Computed values

Task: estimate the DFT-r2SCAN result for La3GaO6(110) (Cmc2_1, #36).
Answer: surface energy 0.87 J m⁻²